production of NH₂⁻ plus MgH by dissociative attachment of a free electron to vapor-phase MgH(NH₂) by PBE0-D3(BJ)//ωB97X-D3(BJ) (remark: not checked against measurements) -> Eth (thermochemical, 0 K) 2.86 eV
polar Pca2₁ Hf₀.₅Zr₀.₅O₂ with cation-site fractions of 6.25% Ga and 6.25% Ta, unstressed, one Hf₁₄Zr₁₄Ga₂Ta₂O₆₄ SQS, uniform polarization inversion, SA-type oxygen displacement across the cation planes, Pbcm structure on the path by HSE06 on r2SCAN+rVV10 geometries (remark: not checked against measurements) -> energy barrier for polarization reversal 173.6 meV per formula unit
alpha-quartz SiO₂ [P3₂21], (Vac_{O}–B_{Si}) defect complex, charge 0, spin 1/2, about C1 symmetry, nucleus: O with 2 Si at 1.61 to 1.62 Å, 1.62 Å from the atom with the most spin, the higher in isotropic coupling's size of 2 such by HSE06 hybrid DFT -> ¹⁷O hyperfine coupling (Axx + Ayy + Azz)/3 -91.6 MHz, oxygen-17 anisotropic hyperfine constant b, defined by A∥ = a + 2b -8.05 MHz, ¹⁷O quadrupole coupling constant -5.48 MHz, EFG asymmetry parameter η 0.13, Voronoi spin population of the atom 0.057 electrons, PAW-sphere s spin population of the atom 0.010 electrons
aqueous conversion of [WO(C2O4)(OH)2(H2O)] (distorted octahedral, singlet, ligand bound by 2 carboxyl O) to [WO(C2O4)(OH)2] (square pyramidal, singlet, ligand bound by 2 carboxyl O), balanced by liquid water; ligand, in any protonation state: oxalate by ωB97M-V/SMD//B3LYP-D4 with no outer waters (remark: not checked against measurements) -> ΔG°(25 °C) 24.8 kJ/mol
gas-phase reaction Ga(OiPr) → Ga + OiPr by r2SCAN-D4//PBE0-D3(BJ) (remark: not checked against measurements) -> bond-breaking enthalpy at 298 K 390.6 kJ/mol
hydrogen-terminated 4H-SiC(0001̄) surface, neutral P atom on C's site, A_cell = 0.98 nm² by HSE06-D3(BJ)//r2SCAN+rVV10 (remark: a state is metallic, and so sensitive to the k-mesh; its electronic state is in doubt; its k-points omit Γ, so the gap may be too wide) -> computed gap of the thin slab with its surface states (with P in the third atomic layer) 0.00 eV, computed gap of the thin slab with its surface states (with P in the fifth atomic layer) 0.00 eV
amorphous In-Ga-O with In:Ga = 1:1, O atom (bonded to 1 In and 2 Ga; 2.57 Å from the defect) at interstitial H (charge +1; as a hydroxyl; nearest metals Ga at 2.4 Å, In at 2.6 Å, Ga at 2.9 Å, In at 3.0 Å and In at 3.2 Å) by r2SCAN meta-GGA (remark: such values missed their lab check; a learned potential made the glass) -> C_Q (e²qQ/h) of ¹⁷O 5.64 MHz, EFG asymmetry parameter η 0.26
gaseous Ni(EtCp)2 by PBE0-D3(BJ) -> permanent dipole moment 0.51 D, highest occupied molecular orbital (HOMO) energy -5.02 eV, computed ε_LUMO − ε_HOMO 4.19 eV, zero-point vibrational correction 735.7 kJ/mol, standard molar entropy at 298 K 525 J/(mol K), harmonic frequency of the strongest IR band 3127 1/cm
the gas-phase ion-pair formation e⁻ + SF5Br → SF5⁺ + Br⁻ + e⁻ by PBE0-D3(BJ)//ωB97X-D3(BJ) (remark: not checked against measurements) -> Eth (thermochemical, 0 K) 8.28 eV
bare Ir(111) facet, reaction Ti(NMe2)3* → Ti(NMe2)2* + NMe2* (further dissociation; following Ti(NMe2)4 → Ti(NMe2)3* + NMe2*; the grafted Ti is bonded to three Ir of the surface), in-plane supercell area 1.02 nm² by r2SCAN+rVV10 (remark: not checked against measurements) -> forward activation energy 1.07 eV, reverse barrier 0.23 eV
gas-phase dissociation nBu → 1-C4H8 + H, parent molecule: butyl radical by r2SCAN-D4//ωB97X-D3(BJ) (remark: not checked against measurements) -> dissociation energy at 0 K 1.60 eV
third transition state in the aqueous cleavage of the Si-O bond of Si(OH)3-OAl(OH)2(H2O) (a cluster model of a silicate of Al) by HF, 3 further explicit waters, etchant at 1 mol/L, associative path; at this point: H transfer by ωB97M-V/SMD//B3LYP-D4 -> Wiberg bond index of the Si–O bond to the leaving group 0.65, intrinsic atomic orbital (IAO) charge on the Si center 1.93 e, partial charge on the leaving oxygen from intrinsic atomic orbital analysis -0.97 e
Pca2₁ Hf₀.₅Zr₀.₅O₂ with 6.25% Ti on the cation sites, epitaxially strained to the (111) plane of the polar phase at +1% biaxial strain, in its own lowest-energy orientation, single Hf₁₅Zr₁₅Ti₂O₆₄ SQS by GGA-PBEsol (remark: not checked against measurements) -> relative energy with respect to the ferroelectric Pca2_1 film 0.0 meV per formula unit
wurtzite CoO(0001) with 5.7 bridging OH per nm² (a model of cobalt's native oxide) versus amorphous SiO2 with 4.1 OH per nm², initial uptake of HfCl4 after the inhibitor butanethiol (100 Pa; a full layer wherever it stays), p_precursor = 10 Pa by transition-state theory on optB88-vdW//r2SCAN+rVV10 (no better than guessing on published processes) (remark: r2SCAN+rVV10 missed its lab check on sticking probabilities; first steps on ideal surfaces, not a film's selectivity; one patch of a glass that a learned potential made; the slab has a lower form; this approach missed its lab check on selectivity; this method nearly closes the oxide's gap; uptake on oxidised Co may be too low) -> log₁₀(r(oxidised Co)/r(SiO₂)), T = 150 °C -41.0, log₁₀(r(oxidised Co)/r(SiO₂)), T = 250 °C -34.1, log₁₀(r(oxidised Co)/r(SiO₂)), T = 350 °C -29.3
pristine MgO (100) facet, Cl atom (bonded to Mg of the surface) of reacted SiMe3Cl (split into C3H9Si (on O) and Cl (on Mg)), coverage 0.71 × 10¹⁴ cm⁻² by HSE06 ΔSCF on r2SCAN+rVV10 geometries (remark: not checked against measurements; other products may be lower) -> Cl 2p3/2 core-level shift vs. Si-bonded Cl in gaseous Me3SiCl -4.25 eV
amorphous In-Zn-O with In:Zn = 1:2, metal atom (of those within 4 Å) whose 1s level changes most at interstitial H (charge +1) by HSE06 ΔSCF on r2SCAN geometries (remark: not checked against measurements; a learned potential made the glass; without the cell's charged background, about 0.2 eV higher per unit of positive charge) -> In 3d XPS binding-energy shift from the element's average in the defect-free film (mean over 4 In-occupied sites) 0.21 eV, In 3d XPS binding-energy shift from the element's average in the defect-free film (lowest of 4 sites occupied by In) -0.02 eV, In 3d core-level binding energy shift relative to the In average in the defect-free film (maximum over 4 sites where the atom is In) 0.48 eV